Calculated properties

* hydroxylated (010) surface of β-Ga₂O₃ with terminal and bridging OH densities of 5.8 and 5.8 nm⁻², respectively, reaction OH* + aniline → NHPh* + H2O (surface group's replacement), 1.37 nm² simulation cell: HSE06-D3(BJ)//r2SCAN+rVV10 (remark: not checked against measurements) binding energy before reaction (negative if bound) -1.31 eV, ΔE_rxn from the separated reactants to the separated products 0.08 eV, reaction energy ΔE, separated reactants → separated products, at the most favorable site found 0.06 eV, product-complex energy relative to the separated reactants (products adsorbed, not yet desorbed) -0.39 eV, desorption energy of the volatile product 0.46 eV
* elementary step CH₂NH₂* + * → CH₂* + NH₂* on Rh(111): r2SCAN+rVV10//rev-vdW-DF2 (remark: the same calculation in rev-vdW-DF2 missed its lab check; the slab's lower magnetic state isn't used) Ea from the adsorbed reactant 1.53 eV
* gas-phase reaction PBr → P + Br: CCSD(T)//PBE0-D3(BJ) enthalpy of bond dissociation at 298 K 252.8 kJ/mol
* the gas-phase abstraction RhCl(CO)2 + SiCl3 → Rh(CO)2 + SiCl4: PBE0-D3(BJ)//ωB97X-D3(BJ) (remark: the same calculation in ωB97M-V missed its lab check on activation energies; the saddle lies below the separated products; part of the path wasn't followed, so the barrier may be higher) transition-state enthalpy at 298 K (relative to the separated reactants, doublet path) -104.3 kJ/mol
* C (Fd-3m), under a constant hydrostatic tension of 2 GPa, in tension along [100], other stresses relaxed, stress and strain counted from the hydrostatic state: DFT (PBEsol) true stress σ at a tensile strain of 1% 10.3 GPa, true stress σ at a tensile strain of 2.5% 25.3 GPa, true stress σ at a tensile strain of 5% 49.5 GPa, true stress σ at a tensile strain of 7.5% 72.4 GPa, true stress σ at a tensile strain of 10% 93.8 GPa, true stress σ at a tensile strain of 12.5% 113.6 GPa
* insertion channel of the gas-phase SiH₂ + InCl₃ reaction leading to In(SiH₂Cl)Cl₂: ωB97M-V//ωB97X-D3(BJ) heat of reaction ΔH at 298 K -247.4 kJ/mol, Gibbs free energy of the products relative to the reactants at 100 °C and 1 bar -195.0 kJ/mol, Gibbs free energy of the products relative to the reactants at 200 °C and 1 bar -180.3 kJ/mol, Gibbs free energy of the products relative to the reactants at 300 °C and 1 bar -165.6 kJ/mol, Gibbs free energy of the products relative to the reactants at 400 °C and 1 bar -151.0 kJ/mol
* V₈N (P4₂/mnm), relaxed using the r2SCAN functional: PBEsol + Boltzmann transport with a constant mean free path (remark: not checked against measurements) transverse ordinary magnetoresistance Δρ/ρ0 (three-axis mean, B × mean free path = 100 T·nm) 3.7 %, transverse ordinary magnetoresistance Δρ/ρ0 (three-axis mean, B × mean free path = 1000 T·nm) 72 %, three-axis-averaged longitudinal orbital magnetoresistance at Bλ = 100 T·nm 1.7 %, three-axis-averaged longitudinal orbital magnetoresistance at Bλ = 1000 T·nm 26 %
* wurtzite AlN (P63mc), vacancy of Al next to interstitial H, charge -1, spin 1/2, about Cs symmetry, nucleus: N with 3 Al at 1.87 Å, with the most spin: r2SCAN on HSE06 geometries ¹⁴N quadrupole coupling constant e²qQ/h 4.69 MHz, spin density integrated over the atom's Voronoi cell 0.699 electrons